Calculated properties

copper (Cu) (space group Fm-3m), F_Cu-H_i pair, cell with 108 lattice sites, defect–defect distance 2.76 Å, 3 bridging host atoms, H 6-fold coordinated to Cu; r2SCAN; V_rel(pair) − ΣV_rel(isolated defects) 0.1 Å³; greatest distance moved by a host atom 0.09 Å; q_Bader(F) -0.75 e; shortest F-Cu interatomic distance 2.26 Å; offset Δr(F) from the lattice site 0.41 Å; q_Bader(H) -0.30 e